{"formula": "diffusion of the Si self-interstitial along the coincidence interface of tetragonal WSi2(110) with Si-terminated 3C-SiC(111)", "case": "matched at 4:9 surface cells, rotated by 0.2°, SiC strained by -1.7% and -2.5%", "xc": "RPBE", "remark": "the same calculation in r2SCAN missed its lab check; an idealized interface", "segregation energy from the same defect in bulk WSi2 (negative if bound) [eV]": -3.34}